crystal & symmetry & case & functional & remark & result & measured \\
\hline
Sb$_2$TeSe$_2$ & C2/m & - & LDA & doubtful: it includes the strain energy of another functional's geometry & Sb$_2$Te$_3$–Sb$_2$Se$_3$ mixing energy (R-3m endmembers as reference) -7.702 meV per atom & - \\
Ga$_2$Te$_5$ & C2/m & - & r2SCAN+D4 & - & ΔE$_f$ -0.28 eV/atom & - \\
Mo₂ReS₄Se₂ & Cm & 2D form, 1-layer & r2SCAN+D3(BJ) & - & mean nearest-neighbour distance 2.412 angstrom; thickness excluding van der Waals radii 3.260 angstrom; unit cell dimension a 3.280 angstrom; unit-cell parameter b 16.79 angstrom & - \\
antifluorite Mg2Ge & Fm-3m & Lu substituting for Mg, 1 in 32 & optB86b-vdW & - & calculated width of the largest electronic gap close to E$_F$ 0.313 eV; calculated E$_{LUMO}$ − E$_{HOMO}$ 0.000 eV & undoped Mg2Ge (CaF2 type, Fm-3m): band gap 0.57 eV (indirect, optical) \\
(110)-oriented La$_2$CrGa$_6$ surface & Fm-3m & 6.3 Å film & PBEsol & not the ground state & net magnetization 0.45 μ_B/atom & - \\
TaMo$_4$Se$_{10}$ & P1 & 2D sheet, 2 layers & rVV10 & - & density of electronic states g(E) within roughly 0.2 eV on either side of the Fermi level 0.384 states/eV per atom & - \\
NbVO5 & Pnma & - & r2SCAN+rVV10 & - & ΔE$_f$ -2.72 eV/atom & - \\
zircon (ZrSiO$_4$) & - & point defect Ir$_{\mathrm{Zr}}$, 1 in 6 & HSE06 & doubtful & calculated width of the largest electronic gap close to E$_F$ 2.278 eV & undoped ZrSiO4 (body-centred tetragonal, I41/amd): band gap 6.5 eV (approximate experimental value) \\
CoPd2 & C2/m & (100) surface, 9.7 Å film & HSE06 & - & work function Φ 4.46 eV & - \\
SrScP & - & (100) film, about 10 Å thick (on the ordered crystal's own axes), with Y for the outermost Sc & EV93 & - & work function Φ 2.68 eV & - \\
VMn$_3$Te$_8$ & R-3m & 2D sheet, 1 layer & r2SCAN+rVV10 & - & calculated VBM–CBM gap 0.00 eV & - \\
ordered CaMg$_{0.5}$Hg$_{1.5}$O$_3$ & C2/m & - & r2SCAN & - & average ε$_∞$ 4.188; polarization-averaged long-wavelength refractive index 2.046 & - \\
Ga$_4$BAs$_5$ & R3m & - & r2SCAN & - & unit cell dimension a 3.896 angstrom; c-axis lattice parameter 47.84 angstrom & - \\
Y8P3Te4Se & R-3m & Zr substituting for Y (next to 3 P and 3 Te), 1 in 16 & HSE06 & - & substitutional energy 1.21 eV & - \\
CaAg$_2$ZnF$_8$ & C2/m & - & LDA & doubtful: it includes the strain energy of another functional's geometry & ΔE$_f$ -2.31 eV/atom & - \\
(110)-oriented Sc$_5$IrZn$_4$ surface & P4/mmm & 9.3 Å film & BEEF-vdW & doubtful: it includes the strain energy of another functional's geometry & surface energy 1.34 J/m² & - \\